Calculated properties

According to DFT (r2SCAN), ZnO:Li,Ga (8.33 and 8.33 cat%, respectively), layered hexagonal structure with the layers fixed flat (fully relaxed, single Zn40Li4Ga4O48 SQS) (remark: not checked against measurements) has a lattice parameter a of 3.407 Å and a lattice parameter c of 4.438 Å.

According to DFT (r2SCAN), Sn substituting for Si neighboring the H interstitial in alpha-quartz SiO2 (charge +1, C1 symmetry, local vibrational mode: the highest of 2, mainly a stretch of O-H) (remark: rough, as the stretch pulls hard on its neighbours) has a harmonic frequency shift on replacing the defect's hydrogen with deuterium of -899.0 cm^-1, a harmonic H/D frequency ratio with the defect's H replaced by D of 1.372 and a harmonic wavenumber shift Δν for ¹⁸O-for-¹⁶O substitution at one oxygen atom 0.99 Å from the defect's hydrogen of -11.1 cm^-1.

According to r²SCAN+rVV10//rev-vdW-DF2, the reaction H2O* + Cl* → HCl* + OH* on Al-terminated γ-TiAl(110) (remark: not checked against measurements; the slab's lower magnetic state isn't used) has a reaction energy E_rxn, non-interacting separate adsorbates of 0.43 eV.

According to DFT (r2SCAN), an In atom (bonded to 6 O at 2.13 to 2.24 Å) in a-InGaZnO (In:Ga:Zn = 4:1:1) (sample 3, generated by quenching, no defect introduced) (remark: such values missed their lab check, which had only other elements; a learned potential made the glass; the sign means little, as η is near 1) has a C_Q (e²qQ/h) of ¹¹⁵In of -66 MHz and a quadrupolar asymmetry parameter ηQ of 0.97.

At the r²SCAN on r²SCAN+rVV10 geometries level, an N atom (in C6H18N3Sn; bonded to 2 C and Sn, and to Ti of the surface; one of 2 alike) of reacted Sn(NMe2)4 (split into C6H18N3Sn (on Ti) and C2H6N (on Ti)) on clean (100)-oriented TiN surface (surface concentration Γ = 0.86 nm⁻²) (remark: other products may be lower) shows a Bader effective charge of nitrogen in the ground state of -1.24 e.

According to ωB97M-V//r²SCAN+rVV10, the reaction Si2H6(g) → SiH3* + SiH3* (dissociative adsorption; SiH3 goes to the C atom and SiH3 to the Si atom) at an atom of a step's edge and a top atom bonded to it (bare Si and bare C) on 4H-SiC(000-1) with bilayer-height steps and H termination away from the reaction site (in-plane supercell area 2.62 nm²) (remark: not checked against measurements) has an adsorption energy of the reactant before it reacts (negative values mean binding) of -0.65 eV and a best-site reaction energy, separated reactants to product (best of the sites found) of -3.22 eV.

According to r²SCAN+rVV10, polar orthorhombic (Pca21) ZrO2 with Y on 3.12% of the cation sites and Nb on 3.12% of the cation sites (stress-free, one quasi-random Zr30YNbO64 cell) (remark: not checked against measurements) has a lattice parameter a of 5.274 Å, a lattice parameter b of 5.065 Å and a lattice parameter c of 5.087 Å.

At the RPBE//rev-vdW-DF2 level, the (2 1 3) surface plane of Al3Ti (I4/mmm, no. 139) (outer planes as cut: Al/Al/Al/Ti at depths of 0.0/0.4/0.7/1.1 Å, axes: 3.8 × 3.8 × 8.6 Å) (remark: not checked against measurements) shows a surface formation energy (at mid-range chemical potentials) of 1.51 J m-2.

At the HSE06 on r²SCAN geometries level, a Zn atom (bonded to 5 O at 2.01 to 2.33 Å) in amorphous indium zinc oxide with an atomic In:Zn ratio of 1:2 (sample 1, generated by quenching, no defect introduced) (remark: such values missed their lab check; a learned potential made the glass) shows a ⁶⁷Zn quadrupolar coupling constant C_Q of -15.9 MHz.

According to rev-vdW-DF2//r²SCAN+rVV10, the removal of one surface atom as GaCl3(g) on initially adsorbate-free β-Ga2O3(010) surface in a rearranged configuration, with O atoms replaced at an areal density of 2.9 nm⁻², each by 2 Cl (1.37 nm² slab cell) (remark: not checked against measurements; a rebuilt layer, which a real surface needn't reach; an upper bound) has a lowest removal energy found among the sites, with any ligands supplied by the surface of 3.07 eV.

According to DFT (PBEsol), a 2-atom Ag cluster on Si(100)-(2×1), with one H on each dimer atom (unreacted with the surface) (remark: the same calculation in r2SCAN+rVV10 missed its lab check) has an energy of the heaped or upright form less the flat-lying form of 0.43 eV.

At the CCSD(T)//ωB97X-D3(BJ) level, the gas-phase dissociative electron attachment e⁻ + PdMe2 → PdMe⁻ + CH3 (remark: not checked against measurements) shows a minimum energy thermochemically required for the reaction at 0 K of 1.01 eV.

According to DFT (r2SCAN), interstitially incorporated H close to where the HfO2/SiO2 stack meets a strained Si0.5Ge0.5(001) layer pseudomorphic to Si (0.3 Å into the Si0.5Ge0.5 from interface 1, the upper (001) face of Si0.5Ge0.5 against SiO2, bonded to 1 Ge + 1 Si at charge +1, bonded to 1 Si at charge -1) (remark: one site in one model; a lower state of another sort isn't counted; the same calculation in HSE06 missed its lab check) has an effective correlation energy U for defect charge q = 0 of -0.16 eV.

At the LAK on r²SCAN geometries level, an O atom (bonded to 2 In and 1 Zn; 3.81 Å from the defect) at an O vacancy holding one H (charge -1; as H on metal; the missing O was bonded to 2 In, 1 Ga and 1 Zn; nearest metals Zn at 1.8 Å, Ga at 1.9 Å, In at 2.0 Å, In at 2.6 Å and In at 3.8 Å) in amorphous InGaZnO4 of low density (5.24 g/cm³) (remark: such values missed their lab check; a learned potential made the glass; it may ionize in a larger cell; metals trap two of the electrons, and in HSE06 such forms are almost never as stable as charge +1) shows a ¹⁷O quadrupole coupling C_Q (eQV_zz/h) of 4.62 MHz.

At the r²SCAN-D4//ωB97X-D3(BJ) level, the gas-phase dissociative electron attachment e⁻ + Mn(MeCp) → Mn + MeCp⁻ (remark: not checked against measurements) shows a minimum energy thermochemically required for the reaction at 0 K of 1.24 eV.

According to r²SCAN+rVV10//rev-vdW-DF2, Ta((CH3)3CN)(N(CH3)2)3 adsorbed on Al-terminated Al3Ta(110) (remark: the same calculation in rev-vdW-DF2 missed its lab check) has an adsorption energy, with more negative values meaning stronger binding of -2.80 eV and an E_form using solid Ta and CH4, NH3 and H2 gases as references of 6.07 eV.